r2SCAN with HSE06 band edges gives a substitutional F impurity at the S site in rhombohedral ScInS₂ [R3̄m, No. 166] (in the growth limit that most favours this defect) a ΔH_f (E_F = E_VBM + E_g/2) of 0.64 eV.
r2SCAN+rVV10 with HSE06 band edges predicts that S vacancy in Zn2P2S6 [C2/m] (site 8j at 0.25 0.33 0.25, in the growth that favours it most) (remark: further charges may be stable) has a ΔH_f (E_F = E_VBM + E_g/2) of 0.72 eV.
r2SCAN with HSE06 band edges predicts that a Si-on-Ga antisite in tetragonal MgGa₂SiN₄ [I4̄2m, No. 121] (in the growth limit that most favours this defect) has a ΔH_f (E_F = E_VBM + E_g/2) of -0.27 eV.
r2SCAN with HSE06 band edges predicts that a F-on-O antisite in orthorhombic Ba₃Sc(CO₃)F₇ [Cmcm, No. 63] (at (0.1, 0.59, 0.25), Wyckoff 8g, synthesis conditions most conducive to this defect) (remark: further charges may be stable) has a ΔH_f (E_F = E_VBM + E_g/2) of 1.87 eV.